Calculated properties

B3LYP predicts that monoclinic RuAsSe in P21 (+3% biaxial strain in the (001) plane) has a theoretical band-gap energy of 2.04 eV.

M06-2X gives orthorhombic SrMgSn2Se4 in Imma (Imma order with 62% unlike pairs) a theoretical band-gap energy of 2.07 eV.